Simulation summary

* SiB₂₄C (space group P4̄n2): r2SCAN meta-GGA density 2.54 g/cm³, energy above competing phases 0 meV/atom, cohesive energy 6.23 eV/atom
* MgVCrCuZnSn (space group C2/m): r2SCAN meta-GGA volume 16 Å³ per atom